First-principles data

CHCCHCCCHCO_ads on ruthenium (10-11) by rev-vdW-DF2 (remark: this method missed its lab check) → formation energy relative to CH4(g), H2O(g) and H2(g) 6.12 eV
one N atom replacing one O atom in a-InGaZnO4 at a reduced density of 5.24 g/cm³, O site with bonds to Ga (1.81, 1.86 Å) and Zn (2.00 Å) before defect formation, εF at the CBM, μ = ½E(N2) and ½E(O2) by DFT-r2SCAN (remark: a learned potential made the glass; not checked against measurements, and a related check on crystals missed; one site in one model; in a larger cell the conduction band may take its electrons) → charged-state formation energy (q = -1) 4.54 eV
Ir(C2H4)(acac) adsorbed on Ir(211), acac: acetylacetonate by rev-vdW-DF2 (remark: this method missed its lab check) → formation energy relative to Ir(s), CH4(g), H2O(g) and H2(g) 4.60 eV
Rh(111) slab carrying adsorbed Rh(cyclo[CH2CH2CHCHCH2CHCHCH]) by rev-vdW-DF2 (remark: this method missed its lab check) → reaction energy of formation from solid rhodium, gaseous CH4 and gaseous H2 7.37 eV
SiHN(CH3)2_ads on molybdenum (111) by r2SCAN+rVV10//rev-vdW-DF2 (remark: the same calculation in rev-vdW-DF2 missed its lab check) → formation energy relative to CH4(g), NH3(g), SiH4(g) and H2(g) -1.37 eV
atomic N adsorbed on Si-terminated C49-TiSi2(021) (axes a < c < b) by optB88-vdW//rev-vdW-DF2 (remark: the same calculation in rev-vdW-DF2 missed its lab check) → formation energy relative to NH3(g) and H2(g) -0.62 eV
nitrogen incorporated in place of oxygen in an amorphous oxide of In, Ga and Zn in the atomic ratio 10:1:1, O site with original O–In bond lengths of 2.15, 2.15, 2.21 and 2.21 Å, EF at the CBM, referenced to ½N2 and ½O2 by DFT-r2SCAN (remark: a learned potential made the glass; not checked against measurements, and a related check on crystals missed; one site in one model) → charged-state formation energy (q = +1) 5.85 eV, charged-state formation energy (q = -1) 4.17 eV
self-trapped-hole peroxide center with net charge +2 in amorphous Ga-Zn mixed oxide ([Ga]:[Zn] = 1:5), localized within a few Å of a VBM O site, initial d(O–Zn) = 1.89, 1.90, 1.92 Å, EF = E_CBM, vs. the pristine film by HISS (remark: a learned potential made the glass; not checked against measurements, and a related check on crystals missed; one site in one model) → charged-state formation energy (q = +2) 4.70 eV
CH2N on Si-terminated RhSi(011) (MnP prototype, axes b < a < c) by RPBE//rev-vdW-DF2 (remark: the same calculation in rev-vdW-DF2 missed its lab check) → formation energy relative to CH4(g), NH3(g) and H2(g) 2.02 eV
O-vacancy defect near the interface of an amorphous HfO2 film on amorphous In2O3, with the Fermi level at the a-In2O3 VBM and O2 molecules as reference state, 0.7 Å into a-HfO2 from interface 2, bonds to 2 hafnium and 2 indium by HISS (remark: one site in one model; not checked against measurements) → ΔHf (q = 0) 5.55 eV